compound & space group & functional & E_C − E_F at the n-type doping limit [eV] & E_pin(p-type) − E_VBM [eV] \\
\hline
monoclinic yttrium bismuth sulfide (Y3BiS6) & No. 11 & the study of doping limits (r2SCAN, against HSE06's band edges) & 0.74 & 0.55 \\